{"compound": "wurtzite ZnO co-doped with Li (4.17% of cation sites) and In (4.17% of cation sites)", "system": "stress-free, one quasi-random Zn44Li2In2O48 cell, single domain", "method": "LDA", "remark": "the same calculation in r2SCAN+rVV10 missed its lab check", "piezoelectric strain coefficient d33 [pm/V]": 13.4, "piezoelectric strain coefficient d31 [pm/V]": -6.7, "piezoelectric strain coefficient d15 [pm/V]": -14.9, "thin-film piezoelectric coefficient d33,f along c, substrate-clamped [pm/V]": 6.37}
{"compound": "InMe3 adsorbed on amorphous SiO2 with 4.1 F per nm²", "system": "coverage 0.69 per nm², intact", "method": "RPBE-D3//r2SCAN+rVV10", "remark": "not checked against measurements; one small patch, and a learned potential made the glass; the surface is metastable, as it has a lower form", "electronic adsorption energy ΔE_ads, exothermic negative [eV]": -0.48}
{"compound": "rutile TiO₂/HfO₂ (001) superlattice", "system": "1 and 3 cation planes in turn, stress-free, space group Cmmm, the ideal rutile cell's axes a ≤ b, single domain at 0 K and fixed strain", "method": "PBEsol", "remark": "the same calculation in r2SCAN+rVV10 missed its lab check; undoped rutile TiO2 comes out much too soft", "average static permittivity ⟨εs⟩": 54.1, "cross-plane static dielectric constant κ": 63.7, "εa(0)": 49.2, "static relative permittivity along the b axis": 49.2, "total (ionic + electronic) dielectric constant in the c direction": 63.7}
{"compound": "regular Si-Si bond with added 2 F near the interface of nitrided SiO2 on Si(001)", "system": "1.2 Å into the Si from interface 1", "method": "HISS", "remark": "one site in one model; not checked against measurements", "binding energy of 2 F relative to free atoms (positive = bound), in charge state 0 before and after [eV]": 9.47, "binding energy (positive if bound) relative to 2 free F atoms (Fermi level at the VBM of Si) [eV]": 9.47, "binding energy (positive if bound) relative to 2 free F atoms (Fermi level at mid-gap of Si) [eV]": 9.47, "binding energy (positive if bound) relative to 2 free F atoms (Fermi level at the CBM of Si) [eV]": 9.47}